crystal & space group & case & functional & remark & top zone-centre optical mode [1/cm] \\
\hline
Cs2GeCl5Br & I4mm, tetragonal & uniaxial strain ∥ [110]: -0.8% & PET-OMat-S (machine-learned potential) & without LO-TO splitting & 280 \\